{"compound": "monoclinic Zn3Pb3SeTe5", "space_group": "P2/m, no. 10", "method": "DFT (LDA)", "remark": "doubtful: it includes the strain energy of another functional's geometry", "formation energy [eV per atom]": -0.19}
{"compound": "monoclinic Co7Na4O16", "space_group": "P21, no. 4", "method": "DFT (PBEsol)", "formation energy [eV per atom]": -1.12}
{"compound": "monoclinic Hg2Cd2SeTe3", "space_group": "Cm, no. 8", "method": "TM", "remark": "doubtful: it includes the strain energy of another functional's geometry", "formation energy [eV per atom]": -0.22}
{"compound": "rhombohedral Al3GaSc3N7", "space_group": "R3m, no. 160", "method": "MS0", "remark": "doubtful: it includes the strain energy of another functional's geometry", "formation energy [eV per atom]": -1.39}